First-principles data

CCSD(T)//ωB97X-D3(BJ) run on gas-phase dissociative ionization e⁻ + SbHMe2 → SbMe2⁺ + H + 2 e⁻ (remark: not checked against measurements) finished: thermochemical threshold energy at 0 K = 10.29 eV